Computed values

According to r2SCAN+D3(BJ), BiSb3Se8 in P1, No. 1 has a mixing energy relative to SbSe2 and BiSe2 in the C2/m structure of 0.873 meV per atom.